compound; symmetry; functional; static dielectric constant; experiment
Ga2SiSe; I-42d, No. 122; r²SCAN; 14; -
Sr2TaVO6; I4/m; r2SCAN+U and HSE06; 26; -
Ba2TeSe; R-3m, No. 166; r2SCAN and r2SCAN+rVV10; 12; -
Ag2AlSbTe4; I-4, No. 82; r2SCAN and r2SCAN+rVV10; 21; -
Ba4Zn3F14; P-62m; r²SCAN; 11; -
BaSn4(PO4)6; R-3, No. 148; r²SCAN; 7; -
rhombohedral dysprosium oxyfluoride; -; r²SCAN; 12; -
Cs2K2TeO5; P42/mnm; r²SCAN; 9; -
Sr3P2S8; R-3c; r2SCAN and r2SCAN+rVV10; 8; -
beta-manganese(II) sulfide; F-43m, No. 216; r2SCAN and HSE06; 8; MnS (α, Fm-3m): static permittivity = 20
CsNdZnTe3; Cmcm, No. 63; r2SCAN and r2SCAN+rVV10; 12; -
Ba2(C3O3N3)(OCN); P-1; r²SCAN; 8; -
Mg3Ni3PtO8; R-3m, No. 166; r2SCAN+U and HSE06; 9; -
Ba3YbRu2O9; P63/mmc; PBEsol+U; 30; -
ScZrMoO6; P42nm, No. 102; r2SCAN+U and HSE06; 78; -
Cd2Si2AsP3; C2, No. 5; r²SCAN; 12; -
BaBAsS4; Pnma, No. 62; r2SCAN and r2SCAN+rVV10; 11; -
Zn2SnS4; I-42m, No. 121; r²SCAN; 9; -
TiTaO4; I41md, No. 109; PBEsol+U; 39; -
ramanite-(Rb) (RbB5O6(OH)4·2H2O); -; r2SCAN and r2SCAN+rVV10; 4; -
Sr2CuSi2O7; P-421m; r2SCAN and HSE06; 9; -
CaYO2(O2); Cm, No. 8; r2SCAN and HSE06; 9; -
erbium oxyselenide (Er2O2Se); P-3m1, No. 164; r²SCAN; 13; -
GaAl2VO6; R3, No. 146; r2SCAN+U and HSE06; 13; -
NaHg2O2I; P6222, No. 180; r²SCAN; 10; -
Sr2ZnBiP; P21/m, No. 11; r2SCAN and r2SCAN+rVV10; 17; -
TiMnPtAl; F-43m; r²SCAN; 45; -
lithium orthotellurate (Li6TeO6); R-3, No. 148; r²SCAN; 11; -
TlPbI3; Cmcm; r2SCAN and r2SCAN+rVV10; 20; static permittivity = 35 (CaIrO3 type, single crystal)
Ba3Sr3As4P2; P-62m; r2SCAN and r2SCAN+rVV10; 12; -
Ba3Er2Cu2PtO10; C2/m; r2SCAN and HSE06; 14; -
Ba2YFeO6; Fm-3m, No. 225; r2SCAN+U and HSE06; 25; -